Calculated properties

GGA-PBE predicts that the (001) epsilon-FeSi-type nickel monosilicide surface (9.0 Å film) has a N(E) within ~0.2 eV of E$_{F}$ of 0.358 states/eV per atom. GGA-PBE predicts that the point defect Ge$_\text{Ga}$ in GaInSc$_{2}$O$_{6}$ (R3, rhombohedral) (1 in 4) (remark: doubtful: it includes the strain energy of another functional's geometry) has a substitution energy of 2.19 eV. GGA-PBEsol gives the (100) Ga$_{2}$In$_{3}$As$_{4}$Sb surface (Imm2, orthorhombic) (6.4 Å film) an average nearest-neighbour interatomic distance of 2.557 Å, a vertical distance between the film's topmost and bottommost nuclei of 5.056 Å and a shortest interatomic distance of 2.451 Å. r²SCAN+D3(BJ) gives Ge$_{2}$CO$_{2}$ (I$\bar{4}$m2, tetragonal) a volume of 11.7 Å³ per atom. r²SCAN+D3(BJ) predicts that the point defect Se$_\text{S}$ (next to 3 Mo) in MoTiS$_{4}$ (P$\bar{6}$m2, hexagonal) (1 in 16) has a substitution energy of 0.37 eV. revPBE gives LiAlCo4Se8 (F-43m, No. 216) a theoretical largest eigenvalue gap in the neighborhood of the Fermi level of 0.346 eV and a theoretical occupied-unoccupied gap of 0.346 eV. HSE06@PBE predicts that the (10$\bar{1}$0) wurtzite zinc oxide surface (P6$_{3}$mc, hexagonal) (11.2 Å film) has a theoretical band gap E$_{g}$ of 2.55 eV. In experiments on bulk ZnO (P63mc), the band gap is 3.2 eV (300 K). PBE+D2 gives a free-standing 2D crystal of CdCl2-type nickel(II) chloride (R$\bar{3}$m, rhombohedral) (2 layers) a magnetic moment of 0.67 μB/atom. LDA predicts that double perovskite ReLiBa$_{2}$O$_{6}$ (remark: doubtful) has a directional harmonic mean hole mass ⟨1/m$_{h}$*⟩⁻¹ of 2.269 m_0. GGA-PBEsol predicts that the (100) Ga$_{3}$Ta$_{2}$ surface (P4/m, tetragonal) (9.5 Å film) has a N(E) within ~0.2 eV of E$_{F}$ of 0.534 states/eV per atom. r²SCAN+D3(BJ)-ATM predicts that a sheet of TiSnS2Te2 has a N(E) within ~0.4 eV of E$_{F}$ of 0.330 states/eV per atom. GGA-PBEsol gives the (010) B$_{4}$N$_{3}$P surface (Cm, monoclinic) (5.5 Å film) (remark: doubtful: the cells may differ in a second way, such as a distortion that only some of them made, so their differences needn't come from the stated change) an E$_{vac}$ − E$_{CBM}$ of 3.12 eV. PBE+D3 predicts that the (110) Rb$_{2}$Se$_{3}$ surface (Cmc2$_{1}$, orthorhombic) (12.5 Å film) (remark: doubtful: it includes the strain energy of another functional's geometry) has an E$_{surf}$ of 0.36 J/m². HSE gives the neutral point defect V$_\text{Ti}$ (site 1 of 2) in SrTiO$_{3}$ (STO) (P6$_{3}$/mmc, hexagonal) (30-atom cell) (remark: doubtful) a total spin moment m$_{s}$ of the cell of 2 μB. HSE predicts that a film with its surfaces parallel to the (11$\bar{2}$0) planes of Mg$_{2}$SrCO (about 8 Å thick (on the ordered crystal's own axes), with Pb for the outermost Sr) has an ionization energy of 4.26 eV. PBE+D3(BJ) gives BiSbSeSTe (P2/m, monoclinic) an average electron effective mass of 0.14 m_0.